Computed values

O-deficient site (V_O) with added H close to the a-Al2O3/a-In3GaZn2O8 interface, within non-crystalline Al2O3, 0.4 Å from interface no. 2 by HISS (remark: one site in one model; one charge is only metastable; the passivant doesn't stay bonded at the defect; a nearby site is lower; a lower state of another sort isn't counted; includes a wider rearrangement of the stack; its depth differs with its charge; the same calculation in HSE06 missed its lab check) => (+3/+2) charge transition level above the VBM of amorphous In3GaZn2O8 3.58 eV
V_O complex with 2 N replacing 2 neighboring O, near the a-HfO2/a-In3GaZn2O8 interface, within non-crystalline HfO2, 0.1 Å from interface no. 1 by HSE06 (remark: one site in one model; a metastable level; the glass itself may hold the carrier; the defect moves or rebonds away from this site; includes a wider rearrangement of the stack; this method missed its lab check) => (+1/0) charge transition level above the VBM of amorphous In3GaZn2O8 0.60 eV